Computed values

O* + NH* → OH* + N* on PtSi(011) (Si termination, cell axes b < a < c)
functional: rev-vdW-DF2
remark: this method missed its lab check; the surface itself rearranges; the barrier may be too low, as DFT didn't follow the whole path
E_a relative to separately adsorbed reactants: 1.14 eV

reaction Ti(CH3CH(CH3)O)4(g) + 2 SiH2Cl2(g) → TiSi2(s) + 4 CH3C(CH3)O(g) + 2 H2(g) + 4 HCl(g)
functional: ωB97M-V with measured sublimation enthalpies and rev-vdW-DF2's formation energy of the solid
remark: this method missed its lab check
enthalpy change of the reaction at 298 K: 7.22 eV